First-principles data

When NaGeBiTe3 (P3m1) (uniaxially strained by +1% along [0001]) is calculated with rMGGAC, the effective mass of electrons is 0.26 m_e.

When C20H8Br2Mn2O8S2 (P-1) is calculated with r2SCAN+rVV10 (remark: doubtful), the effective mass of electrons is 3.62 m_e.